SG4 gives MgLuAg2 (P4/mmm, tetragonal) an E_f of -0.25 eV per atom. N12 predicts that Ru4Ga (I4/m, tetragonal) (remark: doubtful: it includes the strain energy of another functional's geometry) has an E_f of -0.03 eV per atom.